With r2SCAN meta-GGA, we obtain for PbHf2SiO8 (Pm, no. 6) a mean distance from the Pb site to its 6 nearest neighbours of 2.149 Å.
Calculations on Sr2HfPbO6 (C2/m, no. 12) with DFT (PBE) yield a mean distance from the Pb site to its 6 nearest neighbours of 2.196 Å.
With DFT (PBEsol), we obtain for CdPbSi2O7 (C2, no. 5) a mean distance from the Pb site to its 6 nearest neighbours of 2.173 Å.
With r2SCAN meta-GGA, we obtain for Pb5S2Se3 (C2/m) a mean distance from the Pb site to its 6 nearest neighbours of 3.049 Å.
With DFT (PBE), we obtain for PbGe2SiO8 (P2, no. 3) a mean distance from the Pb site to its 6 nearest neighbours of 2.169 Å.
Calculations on PbPt3S4Se4 (P2/m, no. 10) with rVV10 yield a mean distance from the Pb site to its 6 nearest neighbours of 2.806 Å.
Calculations on SnPb3Se2Te2 (C2/m, no. 12) with DFT (PBEsol) yield a mean distance from the Pb site to its 6 nearest neighbours of 3.129 Å.
Calculations on ZnPbO3 (C2/m, no. 12) with PBE+D3(BJ) yield a mean distance from the Pb site to its 6 nearest neighbours of 2.227 Å.
With r2SCAN meta-GGA, we obtain for PbGeSb2TeSe4 (Cm, no. 8) a mean distance from the Pb site to its 6 nearest neighbours of 3.072 Å.
With DFT (PBEsol), we obtain for lithium metaplumbate (C2/c, no. 15) a mean distance from the Pb site to its 6 nearest neighbours of 2.178 Å.
Calculations on WPbSi2O8 (Pm) with DFT (PBE) (remark: doubtful: the result may have an error that comes from the set-up or the analysis) yield a mean distance from the Pb site to its 6 nearest neighbours of 2.597 Å.